Calculated properties

Formula	System	Method	Remark	Lower limit of the ALD temperature window (scanned from 50 to 400 °C) [°C]
thermal ALD of Ru on Ru(0001) from Ru(Me-amd)2(CO)2, then HCOOH	doses: 10 Pa for 2 s then 100 Pa for 10 s, with 5 s purges, Me-amd: N,N'-dimethylacetamidinate	a mean-field microkinetic model on optB88-vdW//rev-vdW-DF2 (worse than guessing on published processes)	this model missed its lab check; the model has no sink for the precursor's carbon, so any that stays limits growth	350
Rh thermal ALD on Rh(111) with a RhCp(C2H4)2–CH3CH2I–H2 pulse sequence	doses: 10 Pa for 2 s then 100 Pa for 10 s then 100 Pa for 10 s, with 5 s purges	a mean-field microkinetic model on optB88-vdW//rev-vdW-DF2 (worse than guessing on published processes)	this model missed its lab check; the model has no sink for the precursor's carbon, so any that stays limits growth	325